chlorine azide [Cmc2_1, No. 36]
functional: HSE06+D3
effective mass of electrons: 1.62 m0

C5RuSe5 [C2/c, No. 15], under an applied pressure of 2 GPa
functional: GGA-PBEsol
effective mass of electrons: 4.60 m0

C11H20N2O3 [P1, No. 1]
functional: HSE06+D3(BJ)
effective mass of electrons: 2.92 m0

ordered Cs0.5Rb0.5MgSb0.5P0.5 [P-3m1, No. 164]
functional: SOGGA
effective mass of electrons: 0.14 m0